DFT results

DFT (PBEsol) predicts that tetragonal NbAuAl₂ (P4/mmm, #123) (+1% equibiaxial strain in (100)) has a lowest optical-branch frequency at the BZ center (negative for an imaginary mode) of 78.39 cm⁻¹. PET-MAD-S 1.6 (machine-learned potential) gives MgSn5 (P-62m) (+0.75% uniaxial strain along [0001]) a lowest optical-branch frequency at the BZ center (negative for an imaginary mode) of -31.88 cm⁻¹. MACE-MPA-0 (machine-learned potential) predicts that tetragonal RuIn₃ (P4₂/mnm, #136) (+1.6% [110] uniaxial strain) has a lowest optical-branch frequency at the BZ center (negative for an imaginary mode) of 47.98 cm⁻¹. PET-OMAD-S (machine-learned potential) predicts that trigonal LiYS₂ (P3̄m1, #164) has a lowest optical-branch frequency at the BZ center (negative for an imaginary mode) of 101.7 cm⁻¹. r²SCAN+D3(BJ) gives rhombohedral hafnium(IV) telluride (R3̄m, #166) a lowest optical-branch frequency at the BZ center (negative for an imaginary mode) of 92.00 cm⁻¹. r²SCAN+D3(BJ) predicts that trigonal TaMoCSe₂ (P3m1, #156) has a lowest optical-branch frequency at the BZ center (negative for an imaginary mode) of 109.1 cm⁻¹. DFT (r2SCAN) gives rhombohedral ordered Mg₀.₅Cd₀.₅Se (R3m, #160) a lowest optical-branch frequency at the BZ center (negative for an imaginary mode) of 45.10 cm⁻¹, an average lattice thermal conductivity at 300 K of 8.064 W/m-K, an in-plane (⊥ c) lattice thermal conductivity at 300 K of 8.691 W/m-K and an average κL at 300 K (isotopically pure) of 8.369 W/m-K. DFT (PBEsol) predicts that hexagonal ordered Fr₃SeI₀.₅Br₀.₅ (P6̄m2, #187) has a lowest optical-branch frequency at the BZ center (negative for an imaginary mode) of -32.20 cm⁻¹, a mean clamped-ion dielectric constant of 3.597 and a long-wavelength refractive index n∞ averaged over polarisation directions of 1.897. PET-OMAD-S (machine-learned potential) gives Ca3BeN2O (P4/mmm) a lowest optical-branch frequency at the BZ center (negative for an imaginary mode) of 127.8 cm⁻¹, an average lattice thermal conductivity at 300 K of 10.11 W/m-K, an in-plane (⊥ c) lattice thermal conductivity at 300 K of 11.98 W/m-K, a c-axis lattice thermal conductivity at 300 K of 6.353 W/m-K and an average κL at 300 K (isotopically pure) of 10.28 W/m-K. rVV10 gives monoclinic TaCdI₄ (C2/m, #12) (remark: doubtful: the cells may be in different spin or electronic states, so their differences needn't come from the stated change) a lowest optical-branch frequency at the BZ center (negative for an imaginary mode) of 38.40 cm⁻¹. DFT (r2SCAN) predicts that tetragonal lithium tetrafluoroaurate (I4/mcm, #140) has a lowest optical-branch frequency at the BZ center (negative for an imaginary mode) of -97.39 cm⁻¹. rVV10 gives monoclinic ordered PtSSe₀.₅Te₀.₅ (Pm, #6) (under +0.75% shear between [010] and [100]) a lowest optical-branch frequency at the BZ center (negative for an imaginary mode) of 93.03 cm⁻¹. SevenNet-l3i5 (machine-learned potential) predicts that tetragonal RhCu₂In (P4/mmm, #123) (-1.2% [001] uniaxial strain) has a lowest optical-branch frequency at the BZ center (negative for an imaginary mode) of 103.8 cm⁻¹. rVV10 gives rhombohedral CaAgTeI (R3̄m, #166) a lowest optical-branch frequency at the BZ center (negative for an imaginary mode) of 23.29 cm⁻¹. DFT (LDA) predicts that tetragonal W₂IrRh (P4/mmm, #123) has a lowest optical-branch frequency at the BZ center (negative for an imaginary mode) of 116.5 cm⁻¹. PET-OMat-S (machine-learned potential) gives cubic MgZrRhCu (F4̄3m, #216) a lowest optical-branch frequency at the BZ center (negative for an imaginary mode) of 103.6 cm⁻¹. DFT (r2SCAN) predicts that tetragonal Li₂BeSiSe₄ (I4̄, #82) has a lowest optical-branch frequency at the BZ center (negative for an imaginary mode) of 83.21 cm⁻¹, a mean clamped-ion dielectric constant of 5.002, a long-wavelength refractive index n∞ averaged over polarisation directions of 2.236 and a birefringence (ne − no) of 0.056. DFT (PBEsol) predicts that Yb2O2Se (P-3m1) has a lowest optical-branch frequency at the BZ center (negative for an imaginary mode) of 94.82 cm⁻¹. BEEF-vdW gives 2H-tungsten disulphide (P6₃/mmc, #194) a lowest optical-branch frequency at the BZ center (negative for an imaginary mode) of 16.74 cm⁻¹. DFT (PBEsol) predicts that tetragonal ZrMoN (P4/nmm, #129) has a lowest optical-branch frequency at the BZ center (negative for an imaginary mode) of 135.9 cm⁻¹, a ρph(300 K) in the ab plane of 17.80 μΩ·cm, an e-ph resistivity at 300 K (I ∥ c) of 17.35 μΩ·cm, an electron-phonon coupling strength λ of 0.476 and an electronic mean free path at T = 300 K of 7.435 nm. PET-OMAD-S (machine-learned potential) gives orthorhombic Cu₂ZnSiSe₂Te₂ (Fmm2, #42) (+2% strain along [001], no Poisson relaxation) a lowest optical-branch frequency at the BZ center (negative for an imaginary mode) of 58.09 cm⁻¹. DFT (r2SCAN) predicts that monoclinic Cd₄Hg₂Se₂TeS₃ (C2, #5) has a lowest optical-branch frequency at the BZ center (negative for an imaginary mode) of 14.68 cm⁻¹. hybrid DFT (HSE06) gives cubic Sr₃AlO (Pm3̄m, #221) a lowest optical-branch frequency at the BZ center (negative for an imaginary mode) of 84.50 cm⁻¹. DFT (PBEsol) gives orthorhombic ordered Mg₀.₅Hg₀.₅S₀.₂₅Te₀.₇₅ (Pmm2, #25) a lowest optical-branch frequency at the BZ center (negative for an imaginary mode) of 21.47 cm⁻¹. hybrid DFT (HSE06) gives trigonal SiGe₄C (P3m1, #156) (+2.25% strain along [11̄00], no Poisson relaxation) a lowest optical-branch frequency at the BZ center (negative for an imaginary mode) of 69.65 cm⁻¹. rev-vdW-DF2 predicts that Cu3Au-type Pt₃Sn (+2% biaxial strain parallel to (001), zero out-of-plane strain) has a lowest optical-branch frequency at the BZ center (negative for an imaginary mode) of 67.47 cm⁻¹. DFT (r2SCAN) predicts that trigonal Ge₄PbC₃ (P3m1, #156) has a lowest optical-branch frequency at the BZ center (negative for an imaginary mode) of 55.20 cm⁻¹. MACE-MPA-0 (machine-learned potential) predicts that trigonal PbHgSnS₃ (P3m1, #156) has a lowest optical-branch frequency at the BZ center (negative for an imaginary mode) of 25.10 cm⁻¹. DFT (PBEsol) predicts that CaRuNiO6 (P312) (on the lattice of BaRuNiO6) has a lowest optical-branch frequency at the BZ center (negative for an imaginary mode) of 34.11 cm⁻¹. DFT (r2SCAN) gives Ga4N3As (P3m1) (+3% uniaxial strain along [1-100], other dimensions held) a lowest optical-branch frequency at the BZ center (negative for an imaginary mode) of 59.83 cm⁻¹. DFT (r2SCAN) predicts that AgAlO2 (Pna21) (+3.6% shear strain between [001] and [010]) has a lowest optical-branch frequency at the BZ center (negative for an imaginary mode) of 49.31 cm⁻¹, a mean clamped-ion dielectric constant of 3.861 and a long-wavelength refractive index n∞ averaged over polarisation directions of 1.965. PET-MAD-S 1.6 (machine-learned potential) gives rock-salt TiN (Fm-3m) (-1% biaxial strain in the (111) plane) a lowest optical-branch frequency at the BZ center (negative for an imaginary mode) of 544.6 cm⁻¹.